Within PBEsol, a slab model of the (100) surface of ZrTiSi2 (thickness ≈ 10 Å, indices referred to the ordered cell, Ta substituted for the outermost Zr) is found to have an E_vac − E_F of 4.14 eV. Within revPBE, the (001) surface of CoP (Pnma) (5.5 Å film) is found to have an E_vac − E_F of 5.09 eV.